{"compound": "Sr6PtAu3", "space_group": "No. 14", "method": "r2SCAN meta-GGA", "states at the Fermi level [per eV per atom]": 0.52}
{"compound": "CoAuO2", "space_group": "No. 166", "method": "r2SCAN+U", "bulk over shear modulus": 2.77, "longitudinal sound speed [km/s]": 5.38, "transverse sound speed [km/s]": 2.66, "mean sound speed [km/s]": 2.98, "Debye temperature [K]": 399, "minimum lattice thermal conductivity [W/(m K)]": 1.2}
{"compound": "Ca2Cu3AgAl4", "space_group": "No. 115", "method": "r2SCAN meta-GGA", "volume [Å³ per atom]": 18.4}
{"compound": "Pt3AuZn4", "space_group": "No. 123", "method": "r2SCAN meta-GGA", "elastic constant (C11) [GPa]": 270, "elastic constant (C12) [GPa]": 118, "elastic constant (C13) [GPa]": 151, "elastic constant (C33) [GPa]": 202, "elastic constant (C44) [GPa]": 60.4, "elastic constant (C66) [GPa]": 54.5}